Simulation summary

| Formula | Symmetry | System | Theory | Remark | Result |
|---|---|---|---|---|---|
| MgSc₃Au₂(110) surface | #123 | 9.7 Å film | DFT-PBEsol | - | DOS within ~0.2 eV of EF 1.100 states/eV per atom |
| Zr3Fe | Cmcm | (100) surface, 6.5 Å film | HSEsol | doubtful: the cells may be in different spin or electronic states, so their differences needn't come from the stated change | DOS within ~0.2 eV of EF 0.618 states/eV per atom |
| Zr₂Nb₂Pd(101) surface | #139 | 9.8 Å film | BEEF-vdW | - | DOS within ~0.2 eV of EF 1.110 states/eV per atom |
| Ir₃Sn₄ | #166 | - | rev-vdW-DF2 | - | DOS within ~0.2 eV of EF 0.416 states/eV per atom |
| Pd₈Au₂Te(100) surface | #12 | 13.7 Å film | r²SCAN+SOC | - | DOS within ~0.2 eV of EF 0.766 states/eV per atom |
| SnAu | Pm-3m | - | DFT (LDA) | - | DOS within ~0.2 eV of EF 0.427 states/eV per atom; average electron speed at the Fermi level 12.53 10⁵ m/s |
| BaCuBiAs(100) surface | #129 | 8.7 Å film | DFT (LDA) | - | DOS within ~0.2 eV of EF 0.404 states/eV per atom |
| MgTi₂Pt₂ | #127 | - | DFT-r2SCAN | - | DOS within ~0.2 eV of EF 0.517 states/eV per atom |
| HfNi₂Te₃(001) surface | #12 | 14.2 Å film | DFT (LDA) | - | DOS within ~0.2 eV of EF 0.922 states/eV per atom |
| PtPdTe₃Se | #156 | freestanding sheet, 3 layers | MS-B86bl | - | DOS within ~0.2 eV of EF 0.441 states/eV per atom |
| Mg₄PtSi₂(112̄0) surface | #166 | 11.0 Å film | DFT-r2SCAN | - | DOS within ~0.2 eV of EF 0.426 states/eV per atom |
| YRhNiB₂C(100) surface | #119 | 3.6 Å film | DFT-r2SCAN | - | DOS within ~0.2 eV of EF 0.470 states/eV per atom |
| CaMgAuAl(001) surface | #12 | 7.6 Å film | DFT-r2SCAN | - | DOS within ~0.2 eV of EF 0.546 states/eV per atom |
| Ca₅PdAg₄(101) surface | #123 | 14.1 Å film | r²SCAN+D3(BJ) | - | DOS within ~0.2 eV of EF 0.533 states/eV per atom |
| HfGe(100) surface | #63 | 9.3 Å film | DFT-HSE06 | doubtful | DOS within ~0.2 eV of EF 0.483 states/eV per atom |
| Sc₂Ni₆B | #225 | - | DFT (LDA) | - | DOS within ~0.2 eV of EF 0.702 states/eV per atom |
| LaZnGa₃ | - | (100)-oriented film, about 9 Å thick, with In for the outermost Ga | MVS | doubtful | DOS within ~0.2 eV of EF 0.301 states/eV per atom |
| Zr2Sn | I4/mmm | (100) surface, 9.3 Å film | DFT-r2SCAN | - | DOS within ~0.2 eV of EF 1.089 states/eV per atom |
| HfNb₂B₄ | #71 | - | DFT-HSE06 | - | DOS within ~0.2 eV of EF 0.133 states/eV per atom |
| Sr₂Pt₃Zn₆ | - | (101̄0)-oriented film, about 13 Å thick (on the ordered crystal's own axes), with Ag for the outermost Pt | DFT-PBEsol | - | DOS within ~0.2 eV of EF 0.424 states/eV per atom |
| GaAl5 | P-6m2 | (11-20) surface, 8.5 Å film | MS0 | doubtful | DOS within ~0.2 eV of EF 0.354 states/eV per atom |
| FeB₂(101̄0) surface | #194 | 4.8 Å film | DFT-PBEsol | - | DOS within ~0.2 eV of EF 0.433 states/eV per atom; degree of spin polarisation around EF -40.19 %; maximum site-projected spin moment 0.874 Bohr magnetons |
| PdAu2Al6 | Immm | (100) surface, 4.2 Å film | DFT-r2SCAN | - | DOS within ~0.2 eV of EF 0.540 states/eV per atom |
| ZrVGe | #139 | - | DFT (LDA) | - | DOS within ~0.2 eV of EF 0.595 states/eV per atom |